DFT results

Compound & Space group & Theory & Dense L/S contrast of the mask [%] & Reticle-induced offset in best focus between two pitches [nm] \\
\hline
Ni₂₁Ge₂B₆ & Fm3̄m & Meep, on r²SCAN & 94.4 & 8.8 \\